Within PBE, cubic K2SiF6 in Fm-3m (remark: doubtful: it includes the strain energy of another functional's geometry) is found to have an E$_{f}$ of -3.19 eV/atom. As measured, it has a formation enthalpy of -2956 kJ/mol, or -3.4041 eV/atom (298 K). Within PET-OMat-S (machine-learned potential), AlGaP$_{2}$ in P3m1, no. 156 is found to have a wavenumber of the lowest-lying optical phonon at the Brillouin zone centre (negative if imaginary) of 88.96 1/cm. ZnMgO$_{2}$ in P3m1, no. 156 was studied in PBE (remark: without LO-TO splitting), where its highest phonon wavenumber at q = 0 (without LO–TO splitting) equals 516 1/cm. Cs3LuI3Br3 in R3m (at 1 GPa) was studied in PBEsol, where its volume per atom equals 45.2 Å^3/atom. Within PBE, CoCuLi$_{4}$O$_{4}$ in P2/m, no. 10 is found to have a volume per atom of 9.6 Å^3/atom. WTiSe$_{5}$ in I4mm, no. 107 was studied in PBEsol, where its E$_{f}$ equals -0.08 eV/atom. Within PBE+D3(BJ), SnHfS$_{4}$ in P$\bar{3}$m1, no. 164 is found to have a volume per atom of 22.1 Å^3/atom. NbAlCr$_{2}$Se$_{6}$ in R3, no. 146 (biaxially strained by -0.75% in the (0001) plane) was studied in PBE, where its magnetic moment equals 0.41 μB/atom.